Simulation summary

fluorinated ZnO(10-10) (wurtzite) with F at 11.9 per nm², I atom (in H2ISi; bonded to Si) of reacted SiH2I2 (split into FH2ISi (with F from the slab, with no bond to the surface) and I (on Zn)), coverage 0.75 × 10¹⁴ cm⁻² by HSE06 ΔSCF on r2SCAN+rVV10 geometries (remark: its lab check passed, but had no case like this; the surface is metastable, as it has a lower form; other products may be lower) → I 3d5/2 binding energy (referenced to the vacuum level of the adsorbate-free surface, calibrated to one measured line) 626.39 eV
amorphous oxide with a metal composition of In:Ga:Zn = 1:3:2, O atom (bonded to 1 In, 1 Ga and 2 Zn at 1.86 to 2.26 Å), defect-free, melt-quenched sample 8 by LAK on r2SCAN geometries (remark: such values missed their lab check; a learned potential made the glass) → C_Q(¹⁷O) -2.45 MHz
Nb (space group Im-3m), in tension along [111], other stresses relaxed by DFT-PBEsol → true stress in tension at 1% strain 0.59 GPa, true stress in tension at 2.5% strain 1.40 GPa, true stress in tension at 3.8% strain 1.78 GPa, true stress in tension at 5% strain 2.14 GPa, true stress in tension at 7.5% strain 4.42 GPa, true stress in tension at 10% strain 7.44 GPa
amorphous TiSi2O6, one CO2 molecule by transition-state theory on r2SCAN on r2SCAN+rVV10 geometries (remark: not checked against measurements; a learned potential made the glass; for the intact gas, which may also react with the glass; uncertain by an order of magnitude or more; a real film may be far more permeable; in some cells counted from a lower form of the glass) → base-10 logarithm of the dilute-gas permeability P in mol/(m s Pa) at 200 °C, median across 5 cells -29.5, base-10 logarithm of the dilute-gas permeability P in mol/(m s Pa) at 400 °C, median across 5 cells -25.5, base-10 logarithm of the dilute-gas permeability P in mol/(m s Pa) at 900 °C, median across 5 cells -21.3
aqueous-phase [Bi(NH2OH)2(H2O)6]3+, distorted dodecahedral, singlet, ligand bound by 2 O on N, protonated at amine N ×2; ligand, in any protonation state: hydroxylamine by B3LYP-D4/C-PCM with no outer waters → maximum harmonic frequency ω_max 3835 cm-1
HF-mediated Si–O bond cleavage of Si(OH)F2-OH in water, 3 additional explicit water molecules, 1 M etchant, associative mechanism by r2SCAN-D4/SMD//B3LYP-D4 (remark: this method missed its lab check) → G_rel of the reactant complex (RC) at 25 °C, with the infinitely separated reactants set to zero 9.1 kJ/mol, ΔG(INT1, adduct) at 25 °C relative to separated reactants 5.5 kJ/mol, ΔG(IM2) relative to isolated reactants (adduct, T = 25 °C) 6.7 kJ/mol, free energy of the product complex with respect to the isolated reactants at 25 °C 9.5 kJ/mol
β-gallium oxide, substitutional Au impurity at the Ga site, charge +1, spin 1/2, on the Ga site with 6 O at a mean 2.00 Å, about C1 symmetry, nucleus: O with 2 Ga at 1.87 to 2.00 Å and 1 Au at 2.00 Å, 2.0 Å from the atom with the most spin by r2SCAN on HSE06 geometries (remark: in a test radical the isotropic part was over 25% off the all-electron value) → ¹⁷O A_iso -14.8 MHz, A_dip(¹⁷O) (A∥ = A_iso + 2A_dip) -5.84 MHz
interstitial Al in amorphous GeSe, +1 charge state, average over supercells by DD-PBE0 on r2SCAN geometries (remark: not checked against measurements; a learned potential made the glass; a lower path may be missing) → effective migration barrier over 10 Å, measured from the lowest site 1.71 eV
reaction Me-amd* → CH3NC(CH3)NCH2* + H* on Ru(10-15) precovered with 23.6 B per nm², 1.35 nm² cell, Me-amd: N,N'-dimethylacetamidinate by RPBE//rev-vdW-DF2 (remark: the surface itself rearranges; the layer rearranges into a higher form than its reference, and a lower one may exist; the barrier may be far too high, as the path may not begin at the reactant's lowest pose; the search may have missed a lower arrangement of the layer; the barrier may be too low, as DFT didn't follow the whole path) → forward barrier Ea,fwd, referenced to the adsorbed reactant 1.57 eV
bare GaN(10-10), ordered monolayer of the carboxylic acid C13H26O2 (R-COOH → RCOO* + H*, R = dodecyl, H* on a surface anion), 3.04 molecules per nm², 1 per cell by optB88-vdW on rev-vdW-DF2 geometries (remark: this kind of calculation missed its lab check; such changes were mostly too negative) → Φ_coated − Φ_uncoated (step in E_vac at zero band bending) -1.26 eV
Al substituting for Si at the (101) twin boundary in MnP-type NiSi, 0.99 solute atoms per nm² by DFT-PBEsol (remark: not checked against measurements; a lower structure may exist) → segregation energy from the same sort of site in bulk NiSi (negative if bound) at the most stable site -0.14 eV
TiSi2 (space group Cmcm), dissolved Be, rich limits set by the pure elements or spontaneous vacancies, ignoring other compounds by optB86b-vdW on r2SCAN geometries (remark: not checked against measurements) → Q_int (equilibrium, Ti-rich, from the most stable site) 4.78 eV, Q_int (equilibrium, Si-rich, from the most stable site) 3.94 eV
amorphous InGaZnO4 of low density (5.24 g/cm³), In atom (bonded to 6 O; 3.45 Å from the defect) at an O vacancy with one H 2.5 Å away (charge -1; as H on metal; the missing O was bonded to 2 In and 2 Zn; the metals nearest to the vacant site are In at 1.7 Å, Zn at 1.8 Å, In at 2.1 Å, Zn at 2.3 Å and Ga at 3.4 Å) by DFT-r2SCAN (remark: not checked against measurements; a learned potential made the glass; it may ionize in a larger cell; metals trap two of the electrons, and in HSE06 such forms are almost never as stable as charge +1; without the cell's charged background, about 0.2 eV higher per unit of positive charge; with the core hole its sign may differ) → In 1s binding energy shift in the initial-state approximation, relative to the In mean in the pristine film 0.05 eV, initial-state In 1s core-level shift (CLS) from the same atom's binding energy in the pristine structure 0.04 eV
ordered AlSb0.5As0.5 (space group P-4m2), substitutional Cd impurity at the Al site, alloy with an ordered atomic arrangement by DFT-HSE06 → nearest-neighbour Cd–As distance, charge state 0 2.60 angstrom, off-center displacement of Cd (charge state 0) 0.13 angstrom, nearest-neighbour Cd–As distance, charge state -1 2.63 angstrom, off-center displacement of Cd (charge state -1) 0.05 angstrom
Mg3CdTe4 (space group P-43m), Ge on Te's site, an ordered alloy by r2SCAN+rVV10 with HSE06 band edges (remark: spin-orbit coupling matters here, and is left out; the host's gap may be too narrow) → (−/0) defect level above the top of the valence band 1.47 eV, (−/0) defect level below the bottom of the conduction band 1.28 eV, (2−/−) defect level above the top of the valence band 2.25 eV, (2−/−) defect level below the bottom of the conduction band 0.51 eV
W on Si's site near the interface of pseudomorphic Si0.75Ge0.25 on Si(001), 2.1 Å into the Si0.75Ge0.25 from interface 1, at a site bonded to 4 Si, Fermi level at the VBM of Si0.75Ge0.25, against bcc W and Si by DFT-r2SCAN (remark: one site in one model; not checked against measurements) → defect formation energy in charge state 0 3.57 eV, defect formation energy in charge state -1 4.09 eV
single-layer MoS2 with one upper-sublayer S vacancy per 16 upper-sublayer S atoms, etch step ClF3(g) → ClF2 (near the surface, with no covalent bond to it) + F (on 3 Mo), where the ClF2 is held as an anion (ClF3 breaking its Cl-F bond), 1.40 nm² supercell by r2SCAN+rVV10 (remark: its k-points omit Γ, so the gap may be too wide) → computed band gap of the thin slab before the reaction step, including surface states 1.22 eV, computed E_gap (thin slab, incl. surface states, products adsorbed) 0.87 eV
amorphous In-Zn oxide (In:Zn = 2:1), O atom (bonded to 3 In and 1 Zn; 3.06 Å from the defect) at an O vacancy (charge +2; the missing O was bonded to 4 In and 1 Zn; nearest metals In at 2.3 Å, In at 2.3 Å, Zn at 2.4 Å, In at 2.4 Å and In at 2.5 Å) by DFT-r2SCAN (remark: not checked against measurements; a learned potential made the glass; without the cell's charged background, about 0.2 eV higher per unit of positive charge; with the core hole its sign may differ) → O 1s binding energy shift in the initial-state approximation, relative to the O mean in the pristine film 0.81 eV, initial-state O 1s core-level shift (CLS) from the same atom's binding energy in the pristine structure 0.53 eV
zincblende Si0.5Ge0.5 (space group F-43m), substitutional Cd impurity at the Si site, an ordered alloy, charge -1, spin 1/2, about Cs symmetry, nucleus: Si with 4 Ge at 2.38 to 2.41 Å, 6.24 Å from the atom with the most spin by DFT-HSE06 (remark: sensitive to the k-mesh) → Voronoi atomic spin population ρ 0.021 electrons, net s-electron spin within the atom's projector augmented-wave sphere 0.001 electrons, integrated p spin density inside the atomic PAW sphere 0.009 electrons, Nd↑ − Nd↓ in the atom's PAW sphere 0.001 electrons
ordered Hf0.5Zr0.5O2 (space group Pc), oxygen–zirconium divacancy, at an O site coordinated by 1 Hf and 2 Zr (mean distance 2.11 Å), magnetic moment 0 μB in charge state 0 and 1 μB in charge state -1 by DFT-HSE06 (remark: one charge is never the lowest (negative U); the host also self-traps holes; such energies were too low in their lab check) → E_abs for hole photoemission to the valence band from q = 0 (vertical) 5.49 eV
Rh(EtCp)(CO)2 adsorbed on Rh(111) precovered with 7.6 O per nm², 1.57 nm² surface supercell by RPBE//rev-vdW-DF2 (remark: the same calculation in rev-vdW-DF2 missed its lab check on clean surfaces; the layer rearranges into a higher form than its reference, and a lower one may exist; it may split as it lands; the layer has a lower arrangement that the search missed; the search may have missed a lower arrangement of the layer) → change in adsorbate binding energy from the clean surface (positive = weakened, negative = strengthened) 1.04 eV
yttrium oxide (Y2O3) (space group Ia-3), bixbyite (Ia-3), pulled along [110], other stress components allowed to relax by DFT-PBEsol → true stress in tension at 15% strain 18.3 GPa, true stress in tension at 17.5% strain 18.6 GPa, true stress in tension at 18.8% strain 18.4 GPa, true stress in tension at 20% strain 17.9 GPa
gaseous As(OEt)3, name: triethoxyarsine by binary-encounter-Bethe (BEB) theory on G0W0 levels//ωB97X-D3(BJ) (remark: not checked against measurements) → kiz (Maxwellian, Te = 2 eV) 4.6e-16 m³/s, kiz (Maxwellian, Te = 3 eV) 4.2e-15 m³/s, kiz (Maxwellian, Te = 5 eV) 3e-14 m³/s, kiz (Maxwellian, Te = 10 eV) 1.7e-13 m³/s
c-silicon, N substitutional neighboring a S substitutional, charge 0, spin 1/2, about C3v symmetry, nucleus: Si with 1 N at 1.83 Å and 3 Si at 2.36 to 2.42 Å, 4.58 Å from the atom with the most spin, mean of 3 alike by DFT-HSE06 (remark: the cell is far too small for this state; sensitive to the k-mesh; rough, as it's sensitive to the k-mesh; the isotropic part lacks core polarization) → ²⁹Si isotropic hf coupling (Axx + Ayy + Azz)/3 -5.02 MHz, ²⁹Si anisotropic hyperfine parameter b (with A∥ = a + 2b) -1.09 MHz
zirconium disilicide (ZrSi2) (space group Cmcm), vacancy-assisted Na migration, replacing Si, paired with a vacancy on the Si sublattice, axis lengths c < a < b by PBEsol on r2SCAN geometries (remark: not checked against measurements; activation energies built on it missed their lab check) → diffusion barrier along [100] 1.08 eV, upper bound on Em for in-plane migration in (010) 1.11 eV, upper-bound activation energy for migration in three dimensions 2.00 eV, highest saddle-point energy for solute jumps, relative to the most stable solute–vacancy pair 1.08 eV
pristine monoclinic HfO2(001), surface Hf atom (bonded to 5 O, and to 2 F of the adsorbate; 0.8 Å below the adsorbate-free surface's top heavy atom) beside intact adsorbed WF6, coverage 0.95 × 10¹⁴ cm⁻² by r2SCAN ΔSCF on r2SCAN+rVV10 geometries (remark: its lab check passed, but had no case like this; the surface is metastable, as it has a lower form; at best metastable, as a reacted form is lower; a bond of the surface opens; less sure for a transition metal in a compound) → Hf 4f7/2 BE shift from the substrate signal 0.27 eV, initial-state term of ΔEB(Hf 4f7/2) relative to the substrate line 0.02 eV, Hf 4f7/2 final-state shift vs. the substrate line 0.25 eV
amorphous In-Zn oxide (In:Zn = 1:2), Zn atom (bonded to 5 O; to 4 O without the defect; 4.00 Å from the defect) at interstitial H (charge -1; as a hydroxyl; nearest metals Zn at 2.3 Å, Zn at 2.5 Å, In at 2.6 Å, In at 2.6 Å and In at 2.8 Å) by HSE06 on r2SCAN geometries (remark: such values missed their lab check; a learned potential made the glass; it may ionize in a larger cell; metals trap two of the electrons, and in HSE06 such forms are almost never as stable as charge +1; includes a lasting rearrangement of the glass) → ⁶⁷Zn quadrupolar coupling constant C_Q -14.8 MHz
indium arsenide (InAs) (space group F-43m), sheared along [1-10] on (110), cell otherwise free to relax by DFT-r2SCAN → E_strain at shear strain γ = 42% 239.0 meV/atom, E_strain at shear strain γ = 45.5% 272.1 meV/atom, E_strain at shear strain γ = 49% 305.8 meV/atom, E_strain at shear strain γ = 52.5% 339.6 meV/atom
the reaction ScI2* → ScI* + I* on Sc/Si-terminated ScSi(010) (axes c < a < b) by RPBE//rev-vdW-DF2 (remark: this method puts whole depositions too far uphill) → ΔE_rxn (species adsorbed separately) 0.58 eV
a single Ta adatom at an A step (with a square microfacet) of Pd(111) by transition-state theory on r2SCAN+rVV10 with PBEsol's prefactor (remark: this method missed its lab check on barriers; the adatom is metastable, as it's lower once it enters or rearranges the surface; the program warned about an electronic state; the slab's magnetism may be an artefact) → jump rate per path over the step edge to the lower terrace at 25 °C 2.2e-19 s⁻¹, jump rate per path over the step edge to the lower terrace at 100 °C 3.7e-13 s⁻¹, jump rate per path over the step edge to the lower terrace at 250 °C 4.6e-06 s⁻¹, jump rate per path over the step edge to the lower terrace at 400 °C 0.039 s⁻¹
amorphous oxide with a metal composition of In:Ga:Zn = 1:4:1, O atom (neighbours Ga at 1.84 Å (which has 4 O), Zn at 2.04 Å (5 O), Ga at 2.18 Å (5 O), In at 2.27 Å (6 O)), defect-free, melt-quenched sample 5 by LAK ΔSCF on r2SCAN geometries (remark: not checked against measurements; a learned potential made the glass) → ΔBE(O 1s) relative to the O mean in the defect-free film -0.56 eV
a shorted capacitor of tetragonal (P4mm) PbTiO3 (001) on SrO-ended SrRuO3(001) and under Pd(001), 17 cation planes thick, ending in TiO2, cubic perovskite SrRuO3 and fcc Pd strained to fit the film, abrupt single-domain model, polarized away from the top interface by PBEsol on r2SCAN+rVV10 geometries (remark: not checked against measurements; carriers spilled into the film in r2SCAN+rVV10, so barriers and fields reflect a pinned band edge, not the interface) → Ez in the film (+z along the out-of-plane polarization) -3.5 MV/cm